DFT results

crystal, system, functional, remark, result
hydroxylated α-cristobalite SiO2(101) with 4.9 single silanols per nm², "reaction O-H* + AlMe2(OiPr) → O-AlMe(OiPr)* + CH4 (first ligand exchange), 1.63 nm² simulation cell", rev-vdW-DF2//r2SCAN+rVV10, not checked against measurements, "E_ads before reaction (negative = bound) -1.44 eV; energy of the separated products relative to the separated reactants -2.97 eV; ΔE_rxn from the separated reactants to the adsorbed products, prior to desorption -3.11 eV; energy of desorption of the gaseous product 0.14 eV"
HfF4(100), "ligand transfer F* + Al(CH3)3 → CH3* + AlF(CH3)2, which hands CH3 to a top Hf atom (originally bonded to 6 F), 1.52 nm² cell", rev-vdW-DF2//r2SCAN+rVV10, not checked against measurements, "E_ads before reaction (negative = bound) -1.15 eV; ΔE (separated reactants → separated products) 0.20 eV; ΔE_rxn (separated reactants → adsorbed products, before desorption) -1.38 eV; ΔE_des of the gaseous product 1.58 eV"